Simulation summary

With DD-PBE0 on r2SCAN+rVV10 geometries, we obtain for perovskite CaTiO$_{3}$:La,Sc (1 La_Ca + 1 Sc_Ti per 8 f.u.) (one quasi-random cell, stress-free, space group P1) (remark: not checked against measurements) a theoretical E$_{gap}$ of 3.86 eV. Calculations on polar Pca2₁ Hf$_{0.75}$Zr$_{0.25}$O$_{2}$ containing Mg on 6.25% of cation sites together with compensating O-site vacancies on 3.12% of O sites (stress-free, one quasi-random Hf23Zr7Mg2O62 cell) with PBEsol (remark: not checked against measurements) yield a theoretical E$_{gap}$ (counting any defect levels) of 3.74 eV. Calculations on wurtzite GaN alloyed with Ca and Sn at 25% and 25% of the cation sites, respectively (stress-free, one quasi-random Ga24Ca12Sn12N48 cell, uniform polarization reversal through the layered hexagonal structure) with HSE06 on r2SCAN+rVV10 geometries yield a theoretical E$_{gap}$ (at the transition state) of 1.03 eV. With HSE06 on r2SCAN+rVV10 geometries, we obtain for wurtzite GaN alloyed with Li and Hf at 4.17% and 8.33% of the cation sites, respectively (stress-free, one quasi-random Ga42Hf4Li2N48 cell, uniform polarization reversal through the layered hexagonal structure) a theoretical E$_{gap}$ (at the transition state) of 2.46 eV. With PBEsol, we obtain for layered hexagonal AlN alloyed with Zn and Sn (25% and 25% of the cation sublattice, respectively), flat layers imposed (stress-free, one quasi-random Al24Zn12Sn12N48 cell) (remark: the same calculation in HSE06 missed its lab check) a theoretical E$_{gap}$ (counting any defect levels) of 0.23 eV. Calculations on 2L MgI$_{2}$ (parallel, AbC AbC) (sites lettered from the bottom, anions in capitals) with LDA (remark: not checked against measurements) yield a theoretical E$_{gap}$ of 3.46 eV. Calculations on SnSSe stacked AbC AcB on a PtSe$_{2}$ layer, its S side down and Se side up (S-Sn-Se) (sites lettered from the bottom, anions in capitals, strained to a common lattice) with HSE06 on r2SCAN+rVV10 geometries (remark: not checked against measurements) yield a theoretical E$_{gap}$ of 0.86 eV. Calculations on rock salt AlN with P on 2.08% of the anion sites (stress-free, Al48PN47 cell) with HSE06 on r2SCAN+rVV10 geometries (remark: this method missed its lab check) yield a theoretical E$_{gap}$ (counting any defect levels) of 5.10 eV. Calculations on ZrSSe stacked AbC AcB on a PtSe$_{2}$ layer, its Se side down and S side up (Se-Zr-S) (sites lettered from the bottom, anions in capitals, strained to a common lattice) with HSE06 on r2SCAN+rVV10 geometries (remark: not checked against measurements) yield a theoretical E$_{gap}$ of 0.98 eV. With HSE06 on r2SCAN+rVV10 geometries, we obtain for monolayer SnSSe on monolayer HfSe$_{2}$, S-Sn-Se from the bottom, in AbC BcA stacking (sites lettered from the bottom, anions in capitals, strained to a common lattice) (remark: not checked against measurements) a theoretical E$_{gap}$ of 0.91 eV. Calculations on the non-polar Pbcn phase of HfO$_{2}$ with 6.25% of the cations replaced by Gd and 1.56% of the O sites vacant for charge compensation (clamped to the polar phase's (111) plane at +2% biaxial strain, in its own lowest orientation, one quasi-random Hf30Gd2O63 cell) with r2SCAN+rVV10 (remark: not checked against measurements; 4f levels left out) yield a theoretical E$_{gap}$ (counting any defect levels) of 3.96 eV. With rev-vdW-DF2 with spin-orbit coupling, we obtain for a bilayer of GaSe-type GaInS2 (S-Ga-In-S from the bottom) on GaSe-type GaInS2 (S-In-Ga-S from the bottom) in AbbA CbbC stacking (sites lettered from the bottom, anions in capitals) (remark: not checked against measurements) a theoretical E$_{gap}$ of 1.39 eV.